Relaxed structures from a DFT study of these cases, among others:
- an antiparallel bilayer of GaSe-type InS on SnSe2 in AbC AccA stacking; sites lettered from the bottom, anions in capitals, strained to a common lattice
- an antiparallel bilayer of GaSe-type InS on SnSe2 in AbC BaaB stacking; sites lettered from the bottom, anions in capitals, strained to a common lattice
- an antiparallel bilayer of GaSe-type InS on SnSe2 midway between AbC AccA and AbC BaaB stacking; sites lettered from the bottom, anions in capitals, strained to a common lattice
- an antiparallel bilayer of GaSe-type InS on SnSe2 in AbC CbbC stacking; sites lettered from the bottom, anions in capitals, strained to a common lattice
- an antiparallel bilayer of GaSe-type InS on SnSe2 sliding from AbC AccA to AbC BaaB stacking; sites lettered from the bottom, anions in capitals, strained to a common lattice
- an antiparallel bilayer of GaSe-type InS on SnSe2 with its upper layer shifted 1/6 of the cell's long diagonal from AbC CbbC stacking; sites lettered from the bottom, anions in capitals, strained to a common lattice
- an antiparallel bilayer of GaSe-type InS on SnSe2 with its upper layer shifted 5/12 of the cell's long diagonal from AbC CbbC stacking; sites lettered from the bottom, anions in capitals, strained to a common lattice
- an antiparallel bilayer of GaSe-type InS on SnSe2 with its upper layer shifted 7/12 of the cell's long diagonal from AbC CbbC stacking; sites lettered from the bottom, anions in capitals, strained to a common lattice

They can include metastable forms, forms that only their symmetry keeps from distorting, and reference structures, such as a clean host or a free molecule. Many lattices were held, and may come from another functional.

A free-standing sheet (2 In, 2 S, 2 Se and 1 Sn atoms), relaxed in r2SCAN+rVV10:
7
Lattice="3.3219 -1.9179 0 3.3219 1.9179 0 0 0 26" pbc="T T F"
Se 0 0 6.917
Sn 2.215 0 8.491
Se 4.429 0 10.067
S 4.429 0 13.878
In 2.215 0 15.073
In 2.215 0 17.863
S 4.429 0 19.058

A free-standing sheet (2 In, 2 S, 2 Se and 1 Sn atoms), relaxed in r2SCAN+rVV10 with the layers' lateral shift held:
7
Lattice="3.3219 -1.9179 0 3.3219 1.9179 0 0 0 26" pbc="T T F"
Se 0.008 0 7.082
Sn 2.219 0 8.656
Se 4.417 0 10.231
S 5.56 0 13.733
In 3.342 0 14.928
In 3.3 0 17.718
S 5.515 0 18.913

A free-standing sheet (2 In, 2 S, 2 Se and 1 Sn atoms), relaxed in r2SCAN+rVV10:
7
Lattice="3.3219 -1.9179 0 3.3219 1.9179 0 0 0 26" pbc="T T F"
Se 0 0 7.266
Sn 2.215 0 8.839
Se 4.429 0 10.412
S 0 0 13.524
In 4.429 0 14.718
In 4.429 0 17.51
S 0 0 18.704

A free-standing sheet (2 In, 2 S, 2 Se and 1 Sn atoms), relaxed in r2SCAN+rVV10 with the layers' lateral shift held:
7
Lattice="3.3219 -1.9179 0 3.3219 1.9179 0 0 0 26" pbc="T T F"
Se 6.638 0 7.24
Sn 2.211 0 8.814
Se 4.439 0 10.388
S 0.541 0 13.562
In 4.971 0 14.756
In 4.995 0 17.547
S 0.565 0 18.742

A free-standing sheet (2 In, 2 S, 2 Se and 1 Sn atoms), relaxed in r2SCAN+rVV10 with the layers' lateral shift held:
7
Lattice="3.3219 -1.9179 0 3.3219 1.9179 0 0 0 26" pbc="T T F"
Se 6.639 0 7.211
Sn 2.212 0 8.785
Se 4.436 0 10.359
S 1.104 0 13.59
In 5.531 0 14.784
In 5.541 0 17.575
S 1.112 0 18.77

A free-standing sheet (2 In, 2 S, 2 Se and 1 Sn atoms), relaxed in r2SCAN+rVV10 with the layers' lateral shift held:
7
Lattice="3.3219 -1.9179 0 3.3219 1.9179 0 0 0 26" pbc="T T F"
Se 0 0 7.237
Sn 2.215 0 8.81
Se 4.43 0 10.384
S 1.669 0 13.565
In 6.095 0 14.759
In 6.084 0 17.55
S 1.655 0 18.745

A free-standing sheet (2 In, 2 S, 2 Se and 1 Sn atoms), relaxed in r2SCAN+rVV10:
7
Lattice="3.3219 -1.9179 0 3.3219 1.9179 0 0 0 26" pbc="T T F"
Se 0 0 7.272
Sn 2.215 0 8.845
Se 4.429 0 10.418
S 2.215 0 13.52
In 0 0 14.714
In 0 0 17.505
S 2.215 0 18.7

A free-standing sheet (2 In, 2 S, 2 Se and 1 Sn atoms), relaxed in r2SCAN+rVV10 with the layers' lateral shift held:
7
Lattice="3.3219 -1.9179 0 3.3219 1.9179 0 0 0 26" pbc="T T F"
Se 6.639 0 7.074
Sn 2.211 0 8.648
Se 4.437 0 10.223
S 3.301 0 13.739
In 1.091 0 14.933
In 1.126 0 17.724
S 3.34 0 18.919

A free-standing sheet (2 In, 2 S, 2 Se and 1 Sn atoms), relaxed in rev-vdW-DF2:
7
Lattice="3.3421 -1.9295 0 3.3421 1.9295 0 0 0 26" pbc="T T F"
Se 0 0 6.932
Sn 2.228 0 8.53
Se 4.456 0 10.132
S 4.456 0 13.833
In 2.228 0 15.045
In 2.228 0 17.848
S 4.456 0 19.059

A free-standing sheet (2 In, 2 S, 2 Se and 1 Sn atoms), relaxed in rev-vdW-DF2 with the layers' lateral shift held:
7
Lattice="3.3421 -1.9295 0 3.3421 1.9295 0 0 0 26" pbc="T T F"
Se 0.01 0 7.086
Sn 2.234 0 8.684
Se 4.44 0 10.286
S 5.594 0 13.695
In 3.362 0 14.908
In 3.32 0 17.711
S 5.548 0 18.922

A free-standing sheet (2 In, 2 S, 2 Se and 1 Sn atoms), relaxed in rev-vdW-DF2:
7
Lattice="3.3421 -1.9295 0 3.3421 1.9295 0 0 0 26" pbc="T T F"
Se 0 0 7.275
Sn 2.228 0 8.873
Se 4.456 0 10.47
S 0 0 13.479
In 4.456 0 14.694
In 4.456 0 17.499
S 0 0 18.71

A free-standing sheet (2 In, 2 S, 2 Se and 1 Sn atoms), relaxed in rev-vdW-DF2 with the layers' lateral shift held:
7
Lattice="3.3421 -1.9295 0 3.3421 1.9295 0 0 0 26" pbc="T T F"
Se 6.676 0 7.253
Sn 2.224 0 8.85
Se 4.468 0 10.449
S 0.544 0 13.516
In 5.001 0 14.73
In 5.026 0 17.534
S 0.57 0 18.745

A free-standing sheet (2 In, 2 S, 2 Se and 1 Sn atoms), relaxed in rev-vdW-DF2 with the layers' lateral shift held:
7
Lattice="3.3421 -1.9295 0 3.3421 1.9295 0 0 0 26" pbc="T T F"
Se 6.678 0 7.222
Sn 2.225 0 8.82
Se 4.465 0 10.42
S 1.11 0 13.545
In 5.564 0 14.758
In 5.575 0 17.563
S 1.119 0 18.774

A free-standing sheet (2 In, 2 S, 2 Se and 1 Sn atoms), relaxed in rev-vdW-DF2 with the layers' lateral shift held:
7
Lattice="3.3421 -1.9295 0 3.3421 1.9295 0 0 0 26" pbc="T T F"
Se 6.683 0 7.254
Sn 2.228 0 8.851
Se 4.458 0 10.451
S 1.68 0 13.516
In 6.132 0 14.729
In 6.12 0 17.533
S 1.664 0 18.744

A free-standing sheet (2 In, 2 S, 2 Se and 1 Sn atoms), relaxed in rev-vdW-DF2:
7
Lattice="3.3421 -1.9295 0 3.3421 1.9295 0 0 0 26" pbc="T T F"
Se 0 0 7.288
Sn 2.228 0 8.884
Se 4.456 0 10.484
S 2.228 0 13.471
In 0 0 14.684
In 0 0 17.489
S 2.228 0 18.7

A free-standing sheet (2 In, 2 S, 2 Se and 1 Sn atoms), relaxed in rev-vdW-DF2 with the layers' lateral shift held:
7
Lattice="3.3421 -1.9295 0 3.3421 1.9295 0 0 0 26" pbc="T T F"
Se 6.678 0 7.078
Sn 2.224 0 8.676
Se 4.466 0 10.277
S 3.322 0 13.701
In 1.098 0 14.914
In 1.132 0 17.717
S 3.36 0 18.928

A free-standing sheet (2 In, 2 S, 2 Se and 1 Sn atoms), relaxed in optB86b-vdW:
7
Lattice="3.3337 -1.9247 0 3.3337 1.9247 0 0 0 26" pbc="T T F"
Se 0 0 6.934
Sn 2.222 0 8.533
Se 4.445 0 10.136
S 4.445 0 13.828
In 2.222 0 15.045
In 2.222 0 17.843
S 4.445 0 19.058

A free-standing sheet (2 In, 2 S, 2 Se and 1 Sn atoms), relaxed in optB86b-vdW with the layers' lateral shift held:
7
Lattice="3.3337 -1.9247 0 3.3337 1.9247 0 0 0 26" pbc="T T F"
Se 0.01 0 7.086
Sn 2.228 0 8.686
Se 4.429 0 10.288
S 5.583 0 13.692
In 3.356 0 14.909
In 3.309 0 17.707
S 5.532 0 18.923

A free-standing sheet (2 In, 2 S, 2 Se and 1 Sn atoms), relaxed in optB86b-vdW:
7
Lattice="3.3337 -1.9247 0 3.3337 1.9247 0 0 0 26" pbc="T T F"
Se 0 0 7.271
Sn 2.222 0 8.869
Se 4.445 0 10.468
S 0 0 13.481
In 4.445 0 14.699
In 4.445 0 17.499
S 0 0 18.714

A free-standing sheet (2 In, 2 S, 2 Se and 1 Sn atoms), relaxed in optB86b-vdW with the layers' lateral shift held:
7
Lattice="3.3337 -1.9247 0 3.3337 1.9247 0 0 0 26" pbc="T T F"
Se 6.66 0 7.248
Sn 2.219 0 8.847
Se 4.457 0 10.446
S 0.542 0 13.518
In 4.988 0 14.736
In 5.014 0 17.534
S 0.569 0 18.75

A free-standing sheet (2 In, 2 S, 2 Se and 1 Sn atoms), relaxed in optB86b-vdW with the layers' lateral shift held:
7
Lattice="3.3337 -1.9247 0 3.3337 1.9247 0 0 0 26" pbc="T T F"
Se 6.661 0 7.218
Sn 2.22 0 8.817
Se 4.454 0 10.418
S 1.107 0 13.546
In 5.55 0 14.764
In 5.561 0 17.563
S 1.116 0 18.778

A free-standing sheet (2 In, 2 S, 2 Se and 1 Sn atoms), relaxed in optB86b-vdW with the layers' lateral shift held:
7
Lattice="3.3337 -1.9247 0 3.3337 1.9247 0 0 0 26" pbc="T T F"
Se 6.666 0 7.247
Sn 2.222 0 8.845
Se 4.446 0 10.446
S 1.676 0 13.519
In 6.117 0 14.736
In 6.104 0 17.535
S 1.66 0 18.75

A free-standing sheet (2 In, 2 S, 2 Se and 1 Sn atoms), relaxed in optB86b-vdW:
7
Lattice="3.3337 -1.9247 0 3.3337 1.9247 0 0 0 26" pbc="T T F"
Se 0 0 7.28
Sn 2.222 0 8.878
Se 4.445 0 10.478
S 2.222 0 13.475
In 0 0 14.691
In 0 0 17.491
S 2.222 0 18.706

A free-standing sheet (2 In, 2 S, 2 Se and 1 Sn atoms), relaxed in optB86b-vdW with the layers' lateral shift held:
7
Lattice="3.3337 -1.9247 0 3.3337 1.9247 0 0 0 26" pbc="T T F"
Se 6.662 0 7.078
Sn 2.219 0 8.677
Se 4.455 0 10.279
S 3.311 0 13.699
In 1.093 0 14.916
In 1.131 0 17.714
S 3.354 0 18.929

A free-standing sheet (2 In, 2 S, 2 Se and 1 Sn atoms), relaxed in LDA:
7
Lattice="3.2802 -1.8938 0 3.2802 1.8938 0 0 0 26" pbc="T T F"
Se 0 0 7.037
Sn 2.187 0 8.615
Se 4.374 0 10.196
S 4.374 0 13.823
In 2.187 0 15.023
In 2.187 0 17.767
S 4.374 0 18.964

A free-standing sheet (2 In, 2 S, 2 Se and 1 Sn atoms), relaxed in LDA with the layers' lateral shift held:
7
Lattice="3.2802 -1.8938 0 3.2802 1.8938 0 0 0 26" pbc="T T F"
Se 0.008 0 7.202
Sn 2.191 0 8.779
Se 4.361 0 10.361
S 5.486 0 13.678
In 3.297 0 14.878
In 3.262 0 17.623
S 5.449 0 18.82

A free-standing sheet (2 In, 2 S, 2 Se and 1 Sn atoms), relaxed in LDA:
7
Lattice="3.2802 -1.8938 0 3.2802 1.8938 0 0 0 26" pbc="T T F"
Se 0 0 7.415
Sn 2.187 0 8.992
Se 4.374 0 10.571
S 0 0 13.446
In 4.374 0 14.649
In 4.374 0 17.396
S 0 0 18.593

A free-standing sheet (2 In, 2 S, 2 Se and 1 Sn atoms), relaxed in LDA with the layers' lateral shift held:
7
Lattice="3.2802 -1.8938 0 3.2802 1.8938 0 0 0 26" pbc="T T F"
Se 6.552 0 7.388
Sn 2.182 0 8.965
Se 4.386 0 10.545
S 0.532 0 13.485
In 4.906 0 14.688
In 4.935 0 17.434
S 0.561 0 18.631

A free-standing sheet (2 In, 2 S, 2 Se and 1 Sn atoms), relaxed in LDA with the layers' lateral shift held:
7
Lattice="3.2802 -1.8938 0 3.2802 1.8938 0 0 0 26" pbc="T T F"
Se 6.553 0 7.36
Sn 2.183 0 8.937
Se 4.384 0 10.518
S 1.087 0 13.513
In 5.459 0 14.714
In 5.474 0 17.46
S 1.101 0 18.657

A free-standing sheet (2 In, 2 S, 2 Se and 1 Sn atoms), relaxed in LDA with the layers' lateral shift held:
7
Lattice="3.2802 -1.8938 0 3.2802 1.8938 0 0 0 26" pbc="T T F"
Se 6.558 0 7.39
Sn 2.186 0 8.966
Se 4.377 0 10.547
S 1.647 0 13.485
In 6.017 0 14.686
In 6.009 0 17.432
S 1.635 0 18.629

A free-standing sheet (2 In, 2 S, 2 Se and 1 Sn atoms), relaxed in LDA:
7
Lattice="3.2802 -1.8938 0 3.2802 1.8938 0 0 0 26" pbc="T T F"
Se 0 0 7.438
Sn 2.187 0 9.013
Se 4.374 0 10.594
S 2.187 0 13.431
In 0 0 14.632
In 0 0 17.378
S 2.187 0 18.576

A free-standing sheet (2 In, 2 S, 2 Se and 1 Sn atoms), relaxed in LDA with the layers' lateral shift held:
7
Lattice="3.2802 -1.8938 0 3.2802 1.8938 0 0 0 26" pbc="T T F"
Se 6.557 0 7.189
Sn 2.184 0 8.767
Se 4.38 0 10.348
S 3.266 0 13.688
In 1.083 0 14.888
In 1.106 0 17.632
S 3.293 0 18.83

A free-standing sheet (2 In, 2 S, 2 Se and 1 Sn atoms), relaxed in r2SCAN+rVV10 with the layers' lateral shift held:
7
Lattice="3.3219 -1.9179 0 3.3219 1.9179 0 0 0 26" pbc="T T F"
Se 3.319 1.91 7.158
Sn 2.213 -0.004 8.731
Se 4.435 0.012 10.306
S 1.104 0.454 13.646
In 5.532 0.458 14.84
In 5.541 0.503 17.631
S 1.111 0.503 18.826
